Calculated properties

Mo3SnS7Te (space group P3m1) by r2SCAN+rVV10 => D(E) averaged from about 0.4 eV below to about 0.4 eV above EF 0.080 states/eV per atom
RhSn2 (space group I4/mcm), +1% biaxial strain in the (001) plane by HISS => D(E) averaged from about 0.2 eV below to about 0.2 eV above EF 0.269 states/eV per atom, strain energy per atom 3.214 meV atom⁻¹, average in-plane stress (tensile positive) 2.667 GPa